Simulation summary

formula; space group; system; theory; remark; ideal shear strength (first peak of the true stress) [GPa]; engineering shear strain at the peak stress [%]; change in the ideal shear strength from the pure host's [%]
AlN (aluminum nitride); P6_3mc, No. 186; ordered alloy with B substituting for 1 of 8 Al atoms, wurtzite structure, neutral Al7BN8 cell of symmetry P3m1, in shear on (10-10) along [-12-10], other stresses relaxed; PBEsol; "not checked against measurements; the functionals may not fail in the same way; earlier instabilities weren't tested"; 17.3; 21; 2.9
Si (silicon); Fd-3m, No. 227; ordered alloy with Ge substituting for 1 of 16 Si atoms, neutral Si15Ge cell of symmetry F-43m, in shear on (111) along [11-2], other stresses relaxed; PBEsol; "not checked against measurements; earlier instabilities weren't tested"; 6.56; 28; -2.0